Experiment gives In (I4/mmm) a mean surface energy of 0.63 J/m² (generally measured just below melting point). According to PBE, the In(110) surface [I4/mmm, No. 139] (7.3 Å film) has a surface energy per unit area of 0.34 J/m^2.
According to PBE, the Al₃Ni(111) surface [Pm-3m, No. 221] (13.3 Å film) has a surface energy per unit area of 0.61 J/m^2.
According to PET-OMAD-S (machine-learned potential), the CdHgSTe(11-20) surface [P3m1, No. 156] (6.5 Å film) has a surface energy per unit area of 0.19 J/m^2.
At the AM05 level, the quaternary Heusler VFeCoAl(110) surface [F-43m, No. 216] (8.0 Å film) (remark: doubtful: it includes the strain energy of another functional's geometry) shows a surface energy per unit area of 2.72 J/m^2.
Experimentally, MgO (Fm-3m) has a mean surface energy of 0.957 J/m² (surface free energy, from surface enthalpy and entropy, powder heat capacity calorimetry). At the PET-OMAD-S (machine-learned potential) level, the MgO(110) surface [Fm-3m, No. 225] (6.0 Å film) shows a surface energy per unit area of 2.29 J/m^2.
According to SevenNet-l3i5 (machine-learned potential), the MgSc₂Al(110) surface [Fm-3m, No. 225] (7.3 Å film) has a surface energy per unit area of 0.95 J/m^2.
According to PBE, the (100) surface of HfTiO4 [C2/m] (5.0 Å film) (remark: doubtful: it includes the strain energy of another functional's geometry) has a surface energy per unit area of 0.95 J/m^2.
According to PET-MAD-S 1.6 (machine-learned potential), the In₄O₃Te₃(010) surface [Cm, No. 8] (8.3 Å film) has a surface energy per unit area of 0.38 J/m^2.
At the PBEsol level, the Hf₂Zr₃N₅(100) surface [C2/m, No. 12] (18.5 Å film) shows a surface energy per unit area of 2.90 J/m^2.
At the CHGNet 0.3.0 (machine-learned potential) level, the NiAs-type CrTe(10-10) surface (10.5 Å film) shows a surface energy per unit area of 0.16 J/m^2.
According to r2SCAN, the zincblende AlAs(110) surface (10.0 Å film) has a surface energy per unit area of 0.87 J/m^2.
At the r2SCAN level, the orthorhombic MoB(001) surface (10.7 Å film) shows a surface energy per unit area of 3.57 J/m^2.
At the PBE level, the C54 TiSi₂(100) surface (7.2 Å film) shows a surface energy per unit area of 2.08 J/m^2.
According to PBE+D3, the HP3-SiS₂(110) surface (7.6 Å film) (remark: doubtful: it includes the strain energy of another functional's geometry) has a surface energy per unit area of 0.70 J/m^2.
At the PBEsol level, the CuSc(010) surface [Cmcm, No. 63] (14.8 Å film) shows a surface energy per unit area of 1.29 J/m^2.
At the MACE-MPA-0 (machine-learned potential) level, the Mg₂CdZnO₄(11-20) surface [P3m1, No. 156] (5.0 Å film) shows a surface energy per unit area of 1.01 J/m^2.
According to PBE, the (001) surface of Hf2TaC3 [I4/mmm] (20.4 Å film) (remark: doubtful: it includes the strain energy of another functional's geometry) has a surface energy per unit area of 1.70 J/m^2.
According to PET-MAD-S 1.6 (machine-learned potential), the ZnGePAs(11-20) surface [R3m, No. 160] (5.9 Å film) has a surface energy per unit area of 0.80 J/m^2.
At the PBEsol level, the CoNi(11-20) surface [R-3m, No. 166] (4.9 Å film) shows a surface energy per unit area of 2.80 J/m^2.
When SiO2 (quartz, P3121) is measured, the mean surface energy is 0.78 J/m² (powder). At the r2SCAN level, the α-quartz SiO₂(0001) surface [P3₂21, No. 154] (7.3 Å film) shows a surface energy per unit area of 2.59 J/m^2.
At the PET-OMAD-S (machine-learned potential) level, the Ga₅N₂P₂As(11-20) surface [R3m, No. 160] (5.4 Å film) shows a surface energy per unit area of 0.65 J/m^2.
At the PET-OMat-S (machine-learned potential) level, the (110) surface of B2 NiMn [Pm-3m] (8.1 Å film) shows a surface energy per unit area of 1.80 J/m^2.
According to PBEsol, the (11-20) surface of CoNiSi4 [R-3m] (3.8 Å film) has a surface energy per unit area of 1.74 J/m^2.
At the PBEsol level, the Lu₂S₃(0001) surface [R-3c, No. 167] (6.0 Å film) shows a surface energy per unit area of 1.02 J/m^2.
According to r2SCAN, the CoNiGeSi(100) surface [P2₁, No. 4] (13.7 Å film) (remark: doubtful: it includes the strain energy of another functional's geometry) has a surface energy per unit area of 1.25 J/m^2.
At the r2SCAN level, the W₂Mo(100) surface [C2/m, No. 12] (14.3 Å film) (remark: doubtful: it includes the strain energy of another functional's geometry) shows a surface energy per unit area of 3.95 J/m^2.
According to SCAN, the SrCeO₃(11-20) surface [P3m1, No. 156] (7.7 Å film) (remark: doubtful: it includes the strain energy of another functional's geometry) has a surface energy per unit area of 0.93 J/m^2.
At the PBEsol level, the Al₂B₃P₅(010) surface [Cm, No. 8] (6.8 Å film) shows a surface energy per unit area of 1.13 J/m^2.
According to LDA, the WN(10-10) surface [P6₃mc, No. 186] (7.6 Å film) has a surface energy per unit area of 1.92 J/m^2.
According to PBEsol, the B2 CoFe(110) surface [Pm-3m, No. 221] (6.0 Å film) (remark: doubtful: it includes the strain energy of another functional's geometry) has a surface energy per unit area of 3.26 J/m^2.
According to MACE-MPA-0 (machine-learned potential), the orthorhombic MgGeN₂(010) surface (10.0 Å film) has a surface energy per unit area of 1.81 J/m^2.
At the SevenNet-l3i5 (machine-learned potential) level, the RbO(100) surface [Immm, No. 71] (8.3 Å film) shows a surface energy per unit area of 0.35 J/m^2.